Simulation summary

r2SCAN gives the S-doped (20-21)[1-210] symmetric tilt grain boundary in hcp Ru (substituting for Ru, 1.39 solute atoms per nm²) a shortest S-Ru distance of 2.40 Å, a Bader charge of the S solute of -0.63 e and an expansion normal to the boundary, relative to the clean one of -0.02 Å.